Simulation summary

As3In6P2Sb (Pmm2, No. 25)
functional: PET-OMAD-S+D3(BJ) (machine-learned potential)
remark: without LO-TO splitting
highest optical phonon frequency at Γ: 328 cm⁻¹

Au3Ba2Ga (Pmm2, No. 25)
functional: HSE06
remark: without LO-TO splitting
highest optical phonon frequency at Γ: 169 cm⁻¹

Al2GaSb3 (C222, No. 21)
functional: r2SCAN
remark: without LO-TO splitting
highest optical phonon frequency at Γ: 334 cm⁻¹

pirquitasite (Ag2S4SnZn) (I-4, No. 82)
functional: PET-MAD-S 1.6 (machine-learned potential)
remark: without LO-TO splitting
highest optical phonon frequency at Γ: 324 cm⁻¹

FrScO2 (P63/mmc)
functional: r2SCAN+D3(BJ)-ATM
remark: without LO-TO splitting
highest optical phonon frequency at Γ: 555 cm⁻¹

Ru2WZn (Fm-3m, No. 225), at a pressure of 10 GPa
functional: HISS
remark: without LO-TO splitting
highest optical phonon frequency at Γ: 287 cm⁻¹

Ga4SeTe3 (Pm, No. 6)
functional: r2SCAN+D3(BJ)
remark: without LO-TO splitting
highest optical phonon frequency at Γ: 292 cm⁻¹

Nb3Pt4 (I4/mmm, No. 139)
functional: HISS
remark: without LO-TO splitting
highest optical phonon frequency at Γ: 258 cm⁻¹